1. Na5AuSb2 (R-3m, rhombohedral): r2SCAN+rVV10 nearest neighbours (Au–Sb) 2.62 Å, nearest neighbours (Na–Sb) 3.07 Å, nearest neighbours (Na–Au) 3.23 Å, nearest neighbours (Na–Na) 3.34 Å
2. wurtzite MnO: r2SCAN+U shifted to the HSE06 gap calculated onset above band gap 0.13 eV, onset of direct absorption at 10 per μm 4.99 eV, direct absorption at 589 nm 1.0 per μm, efficiency of an ideal solar cell 0.5 μm thick by direct absorption 17.9 %